First-principles data

| Compound | System | Functional | Remark | Result |
|---|---|---|---|---|
| amorphous SiO₂ surface with an OH density of 4.1 nm⁻² | reaction OH* + HexSH → C6H13S* + H2O (HexSH = hexanethiol), simulation cell cross-section 1.45 nm² | HSE06-D3(BJ)//r2SCAN+rVV10 | r2SCAN+rVV10 missed its lab check on barriers; one patch of a glass that a learned potential made; the slab has a lower form | transition-state energy relative to the adsorbed state 1.52 eV; apparent barrier (transition state vs. separated reactants) 0.35 eV |
| clean Si(001) (2×1) with two atomic layers of Ge on top | reaction Ge2H6(g) → GeH3* + GeH3* (dissociative adsorption; the two halves go to facing atoms of two dimer rows) at whichever two nearby dimer atoms give the lowest path (bare Ge and bare Ge), periodic surface cell, 2.36 nm² | RPBE//r2SCAN+rVV10 | r2SCAN+rVV10 missed its lab check on barriers | forward reaction barrier from the adsorbed state 0.87 eV; apparent activation energy (TS relative to the separated reactants) 1.05 eV; reverse activation energy 1.48 eV; overall activation energy, largest rise from any state to a later one 1.05 eV |
| Si(111) capped by a monolayer of H, one on each topmost Si | etch step (*Si)SiH2(OH) → *Si(OH) + SiH2(g) (SiH2 leaving), 1.15 nm^2 surface supercell | ωB97M-V//r2SCAN+rVV10 | r2SCAN+rVV10 missed its lab check on barriers; the products lie above the transition state; the saddle covers only part of the step | energy barrier 1.90 eV |